Calculated properties

CsCl-type RuAl(110)/12.7 Cl atoms per nm²/CsCl-type RuAl(110) junction, stack order bottom → top, close-packed rows ∥ | r²SCAN (remark: an idealized interface) | net Bader charge per area of the Cl: -8.3 e/nm²
a free-standing (001) film of 6 cation layers cut from polar orthorhombic (Pca21) HfO2, polar axis c, with 3 H2O taken up on each face and 1 × (H⁺ taken off on the positive face and H⁺ added on the negative face) per 26 Å² cell | r²SCAN+rVV10 (remark: not checked against measurements; some molecules are loosely bound and turn easily; sensitive to the arrangement of H) | vacuum level at the polarization's positive face minus that at its negative face: 1.11 eV
gallium zinc oxide (amorphous, 5 Ga per 1 Zn), O atom (bonded to 3 Ga; 2.73 Å from the defect) at interstitial H (charge -1; as H on metal; nearest metals Ga at 1.6 Å, Ga at 2.1 Å, Ga at 3.0 Å, Ga at 3.1 Å and Zn at 3.3 Å) | HSE06 on r²SCAN geometries (remark: such values missed their lab check; a learned potential made the glass; usually not the lowest form at this charge; includes a lasting rearrangement of the glass) | quadrupole coupling C_Q of ¹⁷O: 6.53 MHz
an isolated pair of neutral Sb and Ba atoms, lowest electronic state found, head-on collision, by centre-of-mass energy | scalar-relativistic MP2 (remark: not checked against measurements) | distance of closest approach (at 1000 eV): 0.748 Å | distance of closest approach (at 3000 eV): 0.537 Å
4H-SiC, substitutional N impurity at the C site neighboring a vacancy on the C sublattice, most favourable atomic arrangement for each defect charge | DD-r²SCAN (remark: not checked against measurements) | relaxation volume (charge -1, Fermi level at the valence band top): -1.4 Å³ | relaxation volume (charge -1, Fermi level at the conduction band bottom): -1.9 Å³ | slope of the formation energy with tensile biaxial strain in the (001) plane (charge -1, Fermi level at the valence band top): 264 meV/% | slope of the formation energy with tensile strain under uniaxial stress along [100] (charge -1, Fermi level at the valence band top, minimum over orientations): -65 meV/% | slope of the formation energy with tensile strain under uniaxial stress along [100] (charge -1, Fermi level at the valence band top, maximum over orientations): 190 meV/%
indium gallium oxide (amorphous, 1 In per 2 Ga), O atom (bonded to 4 Ga at 1.89 to 2.29 Å), quenched sample no. 1, free of defects | r²SCAN (remark: such values missed their lab check; a learned potential made the glass) | quadrupole coupling C_Q of ¹⁷O: 2.99 MHz | field-gradient asymmetry η: 0.60
amorphous SiO2 bearing 4.1 OH groups per square nanometer, I atom (bonded to Hf; I-Hf 2.69 Å; one of 2 alike) of intact adsorbed HfI4, adsorption density 0.69 nm⁻² | HSE06 ΔSCF on r²SCAN+rVV10 geometries (remark: not checked against measurements; one small patch, and a learned potential made the glass; the surface is metastable, as it has a lower form) | core-level I 3d5/2 binding-energy shift (relative to I bonded to Hf in gaseous HfI4): -1.59 eV
slab model of the orthorhombic Pca21 HfO2 (100) surface (free-standing, 6 cation layers), polarization axis c, 1×2 in-plane supercell, no surface passivation, 2 Hf replaced by Al plus 1 O vacancy per 51 Å², substitution one cation layer below the outermost | r²SCAN on r²SCAN+rVV10 geometries (remark: not checked against measurements; the doped film is only metastable) | solution energy (taking up corundum and giving off monoclinic HfO2): 0.736 eV per Al | change on doping in the vacuum-level step (face near the dopants minus far face): -0.08 eV